Calculated properties

At the DFT (r2SCAN) level, Mn<sub>2</sub>Fe (space group P-62m) shows a nearest neighbours (Mn–Fe) of 2.56 Å, a nearest neighbours (Fe–Fe) of 2.63 Å and a nearest neighbours (Mn–Mn) of 2.63 Å.
At the DFT (r2SCAN) level, Ce3Si2S8I (space group C2/c) shows an other spins edge below the valence band top of 0.02 eV and an other spins edge above the conduction band bottom of 0.08 eV.
At the r2SCAN+rVV10 level, Ba<sub>6</sub>SbAs<sub>2</sub>I<sub>3</sub> (space group C2/m) shows an energy above hull of 3 meV/atom, a cohesive energy of 3.94 eV/atom, a density of 4.80 g/cm³ and a formation energy with spin-orbit coupling of -1.718 eV/atom.
At the r2SCAN+rVV10 level, TlHoSe2 (space group R-3m) shows a hole mass (in the ab plane) of 0.46 m_e and a hole mass (along c) of 0.16 m_e.